Simulation summary

[GW (G₀W₀@PBE)] berndtite (stannic sulfide) (space group #164): calculated lowest direct band-gap energy E_dir = 2.445 eV; vs measured: smallest direct gap 2.88 eV (CdI2 type (C6), direct transition, optical absorption)